Calculated properties

Formula	Case	Theory	Remark	Result
perovskite-type SrZrO3 co-doped on the Sr sublattice with 1 Bi and 1 Li per 8 formula units	stress-free Pm cell, most stable ordering found, pseudocubic frame with a ≤ b ≤ c, single-domain state at 0 K, strain held fixed	LDA	not checked against measurements; the cell is polar, so this may be a frozen ferroelectric's response	dielectric constant along c between fields of ±1 MV/cm 38.5; polarization change ΔP from 0 to 1 MV/cm along the stiffer of the ±c directions 3.26 μC/cm²; stored energy per unit volume at 1 MV/cm applied along c in the stiffer sense 1.63 J/cm³; induced polarization at 1 MV/cm in the softer direction along the c axis 3.38 μC/cm²; stored energy density at 1 MV/cm along c (softer field polarity) 1.71 J/cm³
rock-salt MgO with 2 Al for Mg and 2 N for O in 16 formula units	lowest arrangement found, stress-free, space group Fmmm, pseudocubic axes a ≤ b ≤ c, single domain at 0 K and fixed strain	PBEsol	not checked against measurements; r2SCAN+rVV10 misses the rise in permittivity seen in real (Be,Mg)O films	dielectric constant along c between fields of ±1 MV/cm 13.0; ΔP_c at 1 MV/cm 1.07 μC/cm²; W_st (1 MV/cm, E ∥ c) 0.53 J/cm³
perovskite-type BaTiO3 co-doped on the Ti sublattice with 1 Al and 1 Nb per 8 formula units	T = 0 K, single domain, strain fixed at the zero-stress geometry, most favorable configuration found, SG Cm, pseudocubic a ≤ b ≤ c	PBEsol	the same calculation in r2SCAN+rVV10 missed its lab check; seems to include a switch that may be irreversible; the cell is polar, so this may be a frozen ferroelectric's response	b-axis relative permittivity between −1 and +1 MV/cm 122; change in b-axis polarization from 0 to 1 MV/cm, for the stiffer sign of the field 5.82 μC/cm²; stored energy density at 1 MV/cm along the b axis for the stiffer field polarity 2.74 J/cm³; electric-field-induced polarisation under 1 MV/cm in the more polarisable sense of the b axis 15.63 μC/cm²; energy stored per unit volume in a 1 MV/cm field along the softer of the ±b directions 6.85 J/cm³
CaTiO3/CaZrO3 superlattice (perovskite structure, (111) orientation)	period of 3 + 1 cation planes, relaxed to zero stress, P21/c, pseudocubic frame with a ≤ b ≤ c, mechanically clamped single-domain response at 0 K	r2SCAN+rVV10 with PBEsol's Born charges and ε∞	this method missed its lab check; r2SCAN+rVV10 overestimates undoped CaTiO3's permittivity	finite-field dielectric constant along the stacking direction between ±1 MV/cm 105; out-of-plane polarisation induced by a field of 1 MV/cm 9.25 μC/cm²; stored energy density at an out-of-plane field of 1 MV/cm 4.49 J/cm³
halite-structure MgO with 2 Ti plus 4 Li on the Mg sublattice, 16 formula units per cell	lowest-energy configuration located, stress-free, space-group symmetry C2/m, a_pc ≤ b_pc ≤ c_pc, clamped single domain at 0 K	LDA	not checked against measurements; r2SCAN+rVV10 misses the rise in permittivity seen in real (Be,Mg)O films	dielectric constant along c between fields of ±1 MV/cm 15.3; ΔP_c at 1 MV/cm 1.27 μC/cm²; W_st (1 MV/cm, E ∥ c) 0.64 J/cm³
TiO2:La,P (rutile, 1 La_Ti + 1 P_Ti in 16 f.u.)	lowest-energy arrangement identified, unstressed, P1, a ≤ b in the ideal rutile setting, single-domain constant-strain response at 0 K	LDA	the same calculation in r2SCAN+rVV10 missed its lab check; the rutile cell is partly reconstructed; the rutile cell can't hold a distortion that may lower it; the cell is polar, so this may be a frozen ferroelectric's response; undoped rutile TiO2 comes out much too soft	dielectric constant along c between fields of ±1 MV/cm 114; polarization change ΔP from 0 to 1 MV/cm along the stiffer of the ±c directions 7.78 μC/cm²; stored energy per unit volume at 1 MV/cm applied along c in the stiffer sense 3.71 J/cm³; induced polarization at 1 MV/cm in the softer direction along the c axis 12.24 μC/cm²; stored energy density at 1 MV/cm along c (softer field polarity) 6.81 J/cm³
perovskite SrTiO3 with 1 Sr replaced by Ca and 1 Ti by Hf in a supercell of 8 formula units	one quasi-random atomic arrangement, lattice vectors frozen at their stress-free values, symmetry P1, pseudo-cubic axes a, b, c from shortest to longest, one domain at 0 K	r2SCAN+rVV10 with PBEsol's Born charges and ε∞	this method missed its lab check; the perovskite cell's tilts and polarity may come from its cation order; seems to include a switch that may be irreversible; the cell is polar, so this may be a frozen ferroelectric's response; omits the quantum motion that keeps real SrTiO3 non-polar	b-axis relative permittivity between −1 and +1 MV/cm 192; change in b-axis polarization from 0 to 1 MV/cm, for the stiffer sign of the field 8.34 μC/cm²; stored energy density at 1 MV/cm along the b axis for the stiffer field polarity 3.57 J/cm³; electric-field-induced polarisation under 1 MV/cm in the more polarisable sense of the b axis 25.55 μC/cm²; energy stored per unit volume in a 1 MV/cm field along the softer of the ±b directions 6.18 J/cm³
Ruddlesden-Popper Ba5Hf4O13	stress-free, space group I4/mmm, the ideal Ruddlesden-Popper cell's axes a ≤ b, single domain at 0 K and fixed strain	r2SCAN+rVV10 with PBEsol's Born charges and ε∞	not checked against measurements	b-axis relative permittivity between −1 and +1 MV/cm 32.5; change in polarization along b on applying 1 MV/cm 2.79 μC/cm²; volumetric capacitive energy density at 1 MV cm⁻¹ along b 1.38 J/cm³
perovskite SrZrO3 with 2 Nd for Sr and 1 Sr vacancy in 8 formula units	lowest arrangement found, stress-free, space group Pm, pseudocubic axes a ≤ b ≤ c, single domain at 0 K and fixed strain	LDA	not checked against measurements	secant permittivity along a between ±1 MV/cm 30.0; change in a-axis polarization from 0 to 1 MV/cm for the field polarity with the smaller response 2.54 μC/cm²; energy storage density at 1 MV/cm along the a axis, in the stiffer sense 1.27 J/cm³; induced polarization along the a axis at 1 MV/cm for the softer field polarity 2.59 μC/cm²; a-axis stored energy density U at 1 MV/cm for the softer polarity 1.31 J/cm³
rocksalt CaO with 2 Ca replaced by Mg in a supercell of 16 formula units	one quasi-random cell, stress-free, space group Fmmm, pseudocubic axes a ≤ b ≤ c, single domain at 0 K and fixed strain	r2SCAN+rVV10 with PBEsol's Born charges and ε∞	not checked against measurements	dielectric constant along c between fields of ±1 MV/cm 16.7; ΔP_c at 1 MV/cm 1.39 μC/cm²; W_st (1 MV/cm, E ∥ c) 0.70 J/cm³
bismuth- and potassium-codoped perovskite BaZrO3, 1 Bi and 1 K for Ba per 8 formula units	stress-free Pm cell, most stable ordering found, pseudocubic frame with a ≤ b ≤ c, single-domain state at 0 K, strain held fixed	LDA	not checked against measurements; the cell is polar, so this may be a frozen ferroelectric's response	secant permittivity along a between ±1 MV/cm 41.7; induced dipole moment per unit volume along a at 1 MV/cm 3.60 μC/cm²; stored energy density ∫E dP from 0 to 1 MV/cm along a 1.80 J/cm³
BaZrO3 (perovskite, 8 f.u.) with La-for-Ba substitution (×2) and Ba vacancy (×1)	stress-free Pm cell, most stable ordering found, pseudocubic frame with a ≤ b ≤ c, single-domain state at 0 K, strain held fixed	PBEsol	not checked against measurements; the cell is polar, so this may be a frozen ferroelectric's response	secant permittivity along a between ±1 MV/cm 58.9; change in a-axis polarization from 0 to 1 MV/cm for the field polarity with the smaller response 4.71 μC/cm²; energy storage density at 1 MV/cm along the a axis, in the stiffer sense 2.31 J/cm³; induced polarization along the a axis at 1 MV/cm for the softer field polarity 5.54 μC/cm²; a-axis stored energy density U at 1 MV/cm for the softer polarity 2.87 J/cm³